r2SCAN with semicore states gives an O atom (bonded to 1 Ga and 2 Zn at 1.82 to 1.98 Å) in amorphous Ga-Zn mixed oxide with a molar Ga-to-Zn ratio of 1:2 (non-defective cell, melt-quench realization 6) (remark: such values missed their lab check; a learned potential made the glass; the sign means little, as η is near 1) a C_Q(¹⁷O) of 4.99 MHz.